First-principles data

[GFN1-xTB (tight binding)] ordered Si₀.₅Ge₀.₅ (space group P6₃/mmc): density of states N(E) averaged over approximately E_F ± 0.2 eV = 0.469 states/eV per atom, average Fermi velocity = 6.433 10⁵ m/s, energy relative to the R3m phase = 380.2 meV per atom
[PET-MAD-S 1.6 (machine-learned potential)] PdPt₃GeSi₃ (space group Pm), +0.8% (001) biaxial strain: E_strained − E_unstrained = 1.312 meV per atom, direction-averaged in-plane stress σ_ip (positive for tension) = 1.761 GPa